Simulation summary

Q: What does HSE06 on r2SCAN geometries give for an O atom (bonded to 1 In, 1 Ga and 2 Zn; 3.68 Å from the defect) at interstitial H (charge +1; as a hydroxyl; nearest metals Zn at 2.2 Å, Zn at 2.4 Å, Zn at 2.7 Å, In at 2.7 Å and In at 2.9 Å) in a-InGaZnO4 (remark: such values missed their lab check; a learned potential made the glass)?
A: The ¹⁷O QCC (C_Q) is 1.26 MHz.

Task: estimate the r2SCAN meta-GGA result for an O atom (bonded to 4 In at 2.08 to 2.23 Å) in amorphous In-Ga-Zn-O (In:Ga:Zn = 10:1:1) (quenched structure 2, no defects) (remark: such values missed their lab check; a learned potential made the glass).
Answer: ¹⁷O QCC (C_Q) 2.66 MHz and electric field gradient asymmetry parameter 0.72

Q: What does LAK on r2SCAN geometries give for an O atom (bonded to 4 Zn at 1.95 to 1.99 Å) in amorphous In-Ga-Zn-O (In:Ga:Zn = 1:1:4) (quenched structure 1, no defects) (remark: such values missed their lab check; a learned potential made the glass)?
A: The ¹⁷O QCC (C_Q) is 2.46 MHz.

Task: estimate the r2SCAN with semicore states result for an O atom (bonded to 4 In at 2.07 to 2.39 Å) in amorphous In-Ga-Zn oxide (In:Ga:Zn = 2:1:1) (defect-free, quenched sample 2) (remark: such values missed their lab check; a learned potential made the glass).
Answer: ¹⁷O QCC (C_Q) -4.28 MHz

Q: What does HSE06 on r2SCAN geometries give for an O atom (bonded to 4 In at 2.12 to 2.28 Å) in a-In2O3 (quenched structure 4, no defects) (remark: such values missed their lab check; a learned potential made the glass)?
A: The ¹⁷O QCC (C_Q) is -3.31 MHz.

Task: estimate the r2SCAN meta-GGA result for an O atom (of a hydroxyl; neighbours In at 2.18 Å (which has 6 O), In at 2.20 Å (5 O), Zn at 2.33 Å (5 O); H at 0.983 Å; 0.98 Å from the defect) at interstitial H (charge +1; as a hydroxyl; nearest metals In at 2.5 Å, In at 2.7 Å, Zn at 2.8 Å, In at 2.9 Å and In at 3.0 Å) in amorphous In-Ga-Zn-O (In:Ga:Zn = 5:1:3) (remark: such values missed their lab check; a learned potential made the glass).
Answer: ¹⁷O QCC (C_Q) -5.03 MHz and electric field gradient asymmetry parameter 0.73

Task: estimate the r2SCAN meta-GGA result for an O atom (of a hydroxyl; neighbours Zn at 1.98 Å (which has 4 O), In at 2.17 Å (5 O), In at 2.58 Å (5 O); H at 0.982 Å; 0.98 Å from the defect) at interstitial H (charge +1; as a hydroxyl; nearest metals Zn at 2.5 Å, In at 2.6 Å, In at 2.9 Å, In at 3.1 Å and Ga at 3.2 Å) in amorphous In-Ga-Zn-O (In:Ga:Zn = 4:2:3) (remark: such values missed their lab check; a learned potential made the glass; the sign means little, as η is near 1).
Answer: ¹⁷O QCC (C_Q) 5.73 MHz and electric field gradient asymmetry parameter 0.99

Task: estimate the HSE06 on r2SCAN geometries result for an O atom (bonded to 4 In at 2.12 to 2.28 Å) in a-InGaO (In:Ga = 3:1) (quenched structure 3, no defects) (remark: such values missed their lab check; a learned potential made the glass).
Answer: ¹⁷O QCC (C_Q) -2.01 MHz